Simulation summary

According to r2SCAN with semicore states, an O atom (bonded to 2 In and 1 Ga at 1.82 to 2.14 Å) in indium gallium oxide (amorphous, 1 In per 5 Ga) (no defects, quench #1) (remark: such values missed their lab check; a learned potential made the glass) has a nuclear quadrupole coupling constant C_Q of ¹⁷O of 3.20 MHz.
According to r2SCAN+rVV10//rev-vdW-DF2, W(CO)4* dissociation into W(CO)3* and CO* on W(110) (remark: the same calculation in rev-vdW-DF2 missed its lab check; the barrier may be far too high, as the path may not begin at the reactant's lowest pose) has a barrier height from the adsorbed reactant to the transition state of 0.65 eV.
At the HSE06 hybrid DFT level, V(O) in cubic Y2O3 (-1 charge state, S = 1/2, symmetry close to C1) shows a total spin-up minus spin-down population of the O atoms of 0.37 electrons and a total spin-up minus spin-down population of the Y atoms of 0.63 electrons.
According to transition-state theory with Eckart tunneling on PW6B95-D3(BJ)//ωB97X-D3(BJ) (ωB97X-V for some structures), the gas-phase reaction Ru(C6H6) + Si(OH)(NH2)3 → RuH(OSi(NH2)3)(C6H6) (second reactant: a molecular model of a silanol on nitride; surface modeled: silicon nitride) (remark: not checked against measurements; another of the model's groups binds in the highest saddle, which may lie too low; needs a change of spin, so may be far slower; overstated, as the saddle lies below the reactants) has a log10 of the singlet-channel high-pressure limiting rate coefficient in cm³ molecule⁻¹ s⁻¹ at 100 °C of -9.6, a log10 of the singlet-channel high-pressure limiting rate coefficient in cm³ molecule⁻¹ s⁻¹ at 200 °C of -9.6, a log10 of the singlet-channel high-pressure limiting rate coefficient in cm³ molecule⁻¹ s⁻¹ at 300 °C of -10.2 and a log10 of the singlet-channel high-pressure limiting rate coefficient in cm³ molecule⁻¹ s⁻¹ at 400 °C of -11.0.